Relaxed structures from a DFT study of these cases:
- a parallel bilayer of GaS in AbbA BccB stacking; at -4% biaxial strain, sites lettered from the bottom, anions in capitals
- a parallel bilayer of GaS midway between AbbA BccB and AbbA CaaC stacking; at -4% biaxial strain, sites lettered from the bottom, anions in capitals
- a parallel bilayer of GaS in AbbA AbbA stacking; at -4% biaxial strain, sites lettered from the bottom, anions in capitals
- a parallel bilayer of GaS sliding from AbbA BccB to AbbA CaaC stacking; at -4% biaxial strain, sites lettered from the bottom, anions in capitals
- a parallel bilayer of GaS with its upper layer shifted 1/6 of the cell's long diagonal from AbbA AbbA stacking; at -4% biaxial strain, sites lettered from the bottom, anions in capitals
- a parallel bilayer of GaS with its upper layer shifted 5/12 of the cell's long diagonal from AbbA AbbA stacking; at -4% biaxial strain, sites lettered from the bottom, anions in capitals

They can include metastable forms, forms that only their symmetry keeps from distorting, and reference structures, such as a clean host or a free molecule. Many lattices were held, and may come from another functional.

A free-standing sheet (2 Ga and 2 S atoms), relaxed in r2SCAN+rVV10:
4
Lattice="2.9733 -1.7167 0 2.9733 1.7167 0 0 0 19" pbc="T T F"
S 0 0 7.14
Ga 1.982 0 8.284
Ga 1.982 0 10.716
S 0 0 11.86

A free-standing sheet (4 Ga and 4 S atoms), relaxed in r2SCAN+rVV10:
8
Lattice="2.9733 -1.7167 0 2.9733 1.7167 0 0 0 27" pbc="T T F"
S 0 0 6.886
Ga 1.982 0 8.03
Ga 1.982 0 10.463
S 0 0 11.608
S 0 0 15.392
Ga 1.982 0 16.537
Ga 1.982 0 18.97
S 0 0 20.114

A free-standing sheet (4 Ga and 4 S atoms), relaxed in r2SCAN+rVV10 with the layers' lateral shift held:
8
Lattice="2.9733 -1.7167 0 2.9733 1.7167 0 0 0 27" pbc="T T F"
S 0.008 0 7.006
Ga 1.99 0 8.151
Ga 1.976 0 10.583
S 5.937 0 11.728
S 1 0 15.272
Ga 2.979 0 16.417
Ga 2.966 0 18.85
S 0.983 0 19.994

A free-standing sheet (4 Ga and 4 S atoms), relaxed in r2SCAN+rVV10:
8
Lattice="2.9733 -1.7167 0 2.9733 1.7167 0 0 0 27" pbc="T T F"
S 0 0 7.159
Ga 1.982 0 8.304
Ga 1.982 0 10.736
S 0 0 11.881
S 1.982 0 15.12
Ga 3.964 0 16.263
Ga 3.964 0 18.696
S 1.982 0 19.841

A free-standing sheet (4 Ga and 4 S atoms), relaxed in r2SCAN+rVV10 with the layers' lateral shift held:
8
Lattice="2.9733 -1.7167 0 2.9733 1.7167 0 0 0 27" pbc="T T F"
S 5.943 0 7.134
Ga 1.979 0 8.278
Ga 1.985 0 10.711
S 0.004 0 11.855
S 2.474 0 15.145
Ga 4.459 0 16.289
Ga 4.462 0 18.722
S 2.48 0 19.866

A free-standing sheet (4 Ga and 4 S atoms), relaxed in r2SCAN+rVV10 with the layers' lateral shift held:
8
Lattice="2.9733 -1.7167 0 2.9733 1.7167 0 0 0 27" pbc="T T F"
S 5.946 0 7.113
Ga 1.981 0 8.257
Ga 1.983 0 10.69
S 0 0 11.834
S 2.974 0 15.166
Ga 4.957 0 16.31
Ga 4.955 0 18.743
S 2.973 0 19.887

A free-standing sheet (2 Ga and 2 S atoms), relaxed in r2SCAN+rVV10:
4
Lattice="2.9525 -1.7167 0 2.9525 1.7167 0 0 0 19" pbc="T T F"
S 5.903 0 7.134
Ga 1.971 0 8.284
Ga 1.971 0 10.716
S 5.903 0 11.866

A free-standing sheet (2 Ga and 2 S atoms), relaxed in r2SCAN+rVV10:
4
Lattice="2.9941 -1.7167 0 2.9941 1.7167 0 0 0 19" pbc="T T F"
S 0.002 0 7.145
Ga 1.994 0 8.284
Ga 1.994 0 10.716
S 0.002 0 11.855

A free-standing sheet (2 Ga and 2 S atoms), relaxed in rev-vdW-DF2:
4
Lattice="2.9933 -1.7282 0 2.9933 1.7282 0 0 0 19" pbc="T T F"
S 0 0 7.117
Ga 1.996 0 8.277
Ga 1.996 0 10.723
S 0 0 11.883

A free-standing sheet (4 Ga and 4 S atoms), relaxed in rev-vdW-DF2:
8
Lattice="2.9933 -1.7282 0 2.9933 1.7282 0 0 0 27" pbc="T T F"
S 0 0 6.88
Ga 1.996 0 8.04
Ga 1.996 0 10.487
S 0 0 11.648
S 0 0 15.352
Ga 1.996 0 16.513
Ga 1.996 0 18.96
S 0 0 20.12

A free-standing sheet (4 Ga and 4 S atoms), relaxed in rev-vdW-DF2 with the layers' lateral shift held:
8
Lattice="2.9933 -1.7282 0 2.9933 1.7282 0 0 0 27" pbc="T T F"
S 0.01 0 6.99
Ga 2.006 0 8.15
Ga 1.987 0 10.597
S 5.975 0 11.758
S 1.009 0 15.242
Ga 3.001 0 16.403
Ga 2.984 0 18.85
S 0.988 0 20.01

A free-standing sheet (4 Ga and 4 S atoms), relaxed in rev-vdW-DF2:
8
Lattice="2.9933 -1.7282 0 2.9933 1.7282 0 0 0 27" pbc="T T F"
S 0 0 7.145
Ga 1.996 0 8.305
Ga 1.996 0 10.752
S 0 0 11.913
S 1.996 0 15.087
Ga 3.991 0 16.248
Ga 3.991 0 18.695
S 1.996 0 19.856

A free-standing sheet (4 Ga and 4 S atoms), relaxed in rev-vdW-DF2 with the layers' lateral shift held:
8
Lattice="2.9933 -1.7282 0 2.9933 1.7282 0 0 0 27" pbc="T T F"
S 5.981 0 7.118
Ga 1.99 0 8.279
Ga 2.001 0 10.726
S 0.006 0 11.887
S 2.49 0 15.113
Ga 4.488 0 16.274
Ga 4.493 0 18.721
S 2.498 0 19.882

A free-standing sheet (4 Ga and 4 S atoms), relaxed in rev-vdW-DF2 with the layers' lateral shift held:
8
Lattice="2.9933 -1.7282 0 2.9933 1.7282 0 0 0 27" pbc="T T F"
S 5.985 0 7.1
Ga 1.994 0 8.26
Ga 1.998 0 10.707
S 0.001 0 11.868
S 2.994 0 15.132
Ga 4.991 0 16.293
Ga 4.987 0 18.74
S 2.992 0 19.9

A free-standing sheet (2 Ga and 2 S atoms), relaxed in rev-vdW-DF2:
4
Lattice="2.9724 -1.7282 0 2.9724 1.7282 0 0 0 19" pbc="T T F"
S 5.942 0 7.111
Ga 1.984 0 8.277
Ga 1.984 0 10.723
S 5.942 0 11.889

A free-standing sheet (2 Ga and 2 S atoms), relaxed in rev-vdW-DF2:
4
Lattice="3.0143 -1.7282 0 3.0143 1.7282 0 0 0 19" pbc="T T F"
S 0.002 0 7.122
Ga 2.007 0 8.276
Ga 2.007 0 10.724
S 0.002 0 11.878

A free-standing sheet (2 Ga and 2 S atoms), relaxed in optB86b-vdW:
4
Lattice="2.9863 -1.7241 0 2.9863 1.7241 0 0 0 19" pbc="T T F"
S 0 0 7.116
Ga 1.991 0 8.279
Ga 1.991 0 10.721
S 0 0 11.884

A free-standing sheet (4 Ga and 4 S atoms), relaxed in optB86b-vdW:
8
Lattice="2.9863 -1.7241 0 2.9863 1.7241 0 0 0 27" pbc="T T F"
S 0 0 6.882
Ga 1.991 0 8.045
Ga 1.991 0 10.488
S 0 0 11.653
S 0 0 15.347
Ga 1.991 0 16.512
Ga 1.991 0 18.955
S 0 0 20.118

A free-standing sheet (4 Ga and 4 S atoms), relaxed in optB86b-vdW with the layers' lateral shift held:
8
Lattice="2.9863 -1.7241 0 2.9863 1.7241 0 0 0 27" pbc="T T F"
S 0.011 0 6.991
Ga 2.002 0 8.154
Ga 1.981 0 10.597
S 5.96 0 11.762
S 1.007 0 15.238
Ga 2.995 0 16.403
Ga 2.976 0 18.846
S 0.985 0 20.009

A free-standing sheet (4 Ga and 4 S atoms), relaxed in optB86b-vdW:
8
Lattice="2.9863 -1.7241 0 2.9863 1.7241 0 0 0 27" pbc="T T F"
S 0 0 7.142
Ga 1.991 0 8.305
Ga 1.991 0 10.748
S 0 0 11.912
S 1.991 0 15.088
Ga 3.982 0 16.251
Ga 3.982 0 18.695
S 1.991 0 19.858

A free-standing sheet (4 Ga and 4 S atoms), relaxed in optB86b-vdW with the layers' lateral shift held:
8
Lattice="2.9863 -1.7241 0 2.9863 1.7241 0 0 0 27" pbc="T T F"
S 5.967 0 7.115
Ga 1.985 0 8.278
Ga 1.996 0 10.721
S 0.006 0 11.885
S 2.484 0 15.115
Ga 4.477 0 16.278
Ga 4.483 0 18.722
S 2.492 0 19.885

A free-standing sheet (4 Ga and 4 S atoms), relaxed in optB86b-vdW with the layers' lateral shift held:
8
Lattice="2.9863 -1.7241 0 2.9863 1.7241 0 0 0 27" pbc="T T F"
S 5.971 0 7.097
Ga 1.989 0 8.26
Ga 1.993 0 10.703
S 0.001 0 11.867
S 2.987 0 15.133
Ga 4.979 0 16.297
Ga 4.975 0 18.74
S 2.985 0 19.903

A free-standing sheet (2 Ga and 2 S atoms), relaxed in optB86b-vdW:
4
Lattice="2.9654 -1.7241 0 2.9654 1.7241 0 0 0 19" pbc="T T F"
S 5.928 0 7.11
Ga 1.979 0 8.279
Ga 1.979 0 10.721
S 5.928 0 11.89

A free-standing sheet (2 Ga and 2 S atoms), relaxed in optB86b-vdW:
4
Lattice="3.0072 -1.7241 0 3.0072 1.7241 0 0 0 19" pbc="T T F"
S 0.002 0 7.121
Ga 2.002 0 8.278
Ga 2.002 0 10.722
S 0.002 0 11.879

A free-standing sheet (2 Ga and 2 S atoms), relaxed in LDA:
4
Lattice="2.9367 -1.6955 0 2.9367 1.6955 0 0 0 19" pbc="T T F"
S 0 0 7.147
Ga 1.958 0 8.298
Ga 1.958 0 10.702
S 0 0 11.853

A free-standing sheet (4 Ga and 4 S atoms), relaxed in LDA:
8
Lattice="2.9367 -1.6955 0 2.9367 1.6955 0 0 0 27" pbc="T T F"
S 0 0 6.944
Ga 1.958 0 8.095
Ga 1.958 0 10.499
S 0 0 11.652
S 0 0 15.348
Ga 1.958 0 16.501
Ga 1.958 0 18.905
S 0 0 20.056

A free-standing sheet (4 Ga and 4 S atoms), relaxed in LDA with the layers' lateral shift held:
8
Lattice="2.9367 -1.6955 0 2.9367 1.6955 0 0 0 27" pbc="T T F"
S 0.007 0 7.065
Ga 1.965 0 8.217
Ga 1.951 0 10.621
S 5.865 0 11.774
S 0.986 0 15.226
Ga 2.942 0 16.379
Ga 2.93 0 18.783
S 0.972 0 19.935

A free-standing sheet (4 Ga and 4 S atoms), relaxed in LDA:
8
Lattice="2.9367 -1.6955 0 2.9367 1.6955 0 0 0 27" pbc="T T F"
S 0 0 7.25
Ga 1.958 0 8.402
Ga 1.958 0 10.807
S 0 0 11.96
S 1.958 0 15.04
Ga 3.916 0 16.193
Ga 3.916 0 18.598
S 1.958 0 19.75

A free-standing sheet (4 Ga and 4 S atoms), relaxed in LDA with the layers' lateral shift held:
8
Lattice="2.9367 -1.6955 0 2.9367 1.6955 0 0 0 27" pbc="T T F"
S 5.868 0 7.22
Ga 1.953 0 8.371
Ga 1.963 0 10.776
S 0.005 0 11.929
S 2.444 0 15.072
Ga 4.403 0 16.224
Ga 4.408 0 18.629
S 2.45 0 19.78

A free-standing sheet (4 Ga and 4 S atoms), relaxed in LDA with the layers' lateral shift held:
8
Lattice="2.9367 -1.6955 0 2.9367 1.6955 0 0 0 27" pbc="T T F"
S 5.872 0 7.191
Ga 1.956 0 8.343
Ga 1.96 0 10.747
S 0.001 0 11.9
S 2.938 0 15.1
Ga 4.897 0 16.253
Ga 4.893 0 18.657
S 2.935 0 19.809

A free-standing sheet (2 Ga and 2 S atoms), relaxed in LDA:
4
Lattice="2.9161 -1.6955 0 2.9161 1.6955 0 0 0 19" pbc="T T F"
S 5.83 0 7.141
Ga 1.947 0 8.299
Ga 1.947 0 10.701
S 5.83 0 11.859

A free-standing sheet (2 Ga and 2 S atoms), relaxed in LDA:
4
Lattice="2.9572 -1.6955 0 2.9572 1.6955 0 0 0 19" pbc="T T F"
S 0.002 0 7.153
Ga 1.969 0 8.298
Ga 1.969 0 10.702
S 0.002 0 11.847

A free-standing sheet (4 Ga and 4 S atoms), relaxed in r2SCAN+rVV10 with the layers' lateral shift held:
8
Lattice="2.9733 -1.7167 0 2.9733 1.7167 0 0 0 27" pbc="T T F"
S 2.973 1.708 7.068
Ga 1.982 -0.008 8.213
Ga 1.983 0.007 10.646
S 2.974 -1.707 11.79
S 2.974 0.419 15.21
Ga 4.956 0.423 16.354
Ga 4.955 0.437 18.787
S 2.973 0.437 19.932
